Compound & Symmetry & Functional & Result \\
\hline
KTlNbCl6 & P-31c & r2SCAN+rVV10 & energy separation between the spin-up and spin-down valence band maxima 2.22 eV; spin splitting between the conduction band edges 0.46 eV \\
Sr2HgUS5 & Cmc21 & r2SCAN+rVV10 & net magnetization 0.22 Bohr magnetons per atom \\
SbP2O7 & P21 & r2SCAN & n-type DOS effective mass 3.0 m₀; CB effective density of states at room temperature 1.3e+20 cm^-3; ΔE to next CB (same spin) 4.15 eV; mh 2.2 m₀; hole density-of-states effective mass 4.4 m₀; VB effective density of states at room temperature 2.3e+20 cm^-3 \\
Co3Au2Ga8 & Cmmm & r2SCAN & average atomic basin volume of cobalt from Bader analysis 12.8 Å3; average atomic basin volume of gold from Bader analysis 24.2 Å3; average atomic basin volume of gallium from Bader analysis 14.3 Å3 \\
Pd3Sb2S2 & I213 & r2SCAN & volume per atom 20.0 Å^3/atom \\
CdIrTeO6 & P-31c & r2SCAN shifted to the HSE06 gap & calculated E_onset − Eg 0.05 eV; lowest photon energy with direct absorption coefficient α_dir ≥ 10 μm⁻¹ 1.65 eV; theoretical maximum power conversion efficiency of a 0.5 μm thick solar cell from direct absorption 25.5 % \\
Ca2Pd4BiSb3 & P-4m2 & r2SCAN & product of resistivity and electron mean free path along the least favourable axis 24.9 ×10⁻¹⁶ Ω m² \\
α-LiNH2 & - & r2SCAN & elastic tensor component C16 0.1 GPa \\